First-principles data

When LiPbCl3 (Pm) is calculated with DFT (PBEsol), the static permittivity is 12.1. When Mo2W3C5 (Amm2) is calculated with DFT (PBEsol) (remark: without LO-TO splitting), the top optical phonon is 686 cm⁻¹.